Computed values

- HfF4 (-111), reaction Hf(OCH3)2* + F* + Si(CH3)3(OCH3)(g) → Hf(OCH3)3* + SiF(CH3)3(g) at a top Hf atom (originally bonded to 6 F), 1.78 nm² cell: HSE06-D3(BJ)//r2SCAN+rVV10 (remark: not checked against measurements; a state may be metastable) reaction energy of the ligand uptake step -0.28 eV
- six-coordinate site of α-AlF3(01-12), reaction Al* + F* + SiBr4(g) → AlBr* + SiFBr3(g) at a top Al atom (originally bonded to 6 F), 1.92 nm² cell: ωB97M-V//r2SCAN+rVV10 (remark: not checked against measurements) reaction energy of the ligand uptake step -0.21 eV
- fluorinated (-111)-oriented slab of monoclinic ZrO2 with 18.0 × 10¹⁴ fluorine atoms per cm², reaction Zr* + F* + CF3COOH(g) → Zr(CF3COO)* + HF(g) at a top Zr atom (originally bonded to 6 F; already out on the surface, 6.4 Å from its lattice site), in a rebuilt form of the surface, 1.33 nm² cell: rev-vdW-DF2//r2SCAN+rVV10 (remark: not checked against measurements; a state may be metastable; the surface has many rebuilt forms, and lower ones may exist; the surface is metastable, as it has a lower form) reaction energy of the ligand uptake step -0.14 eV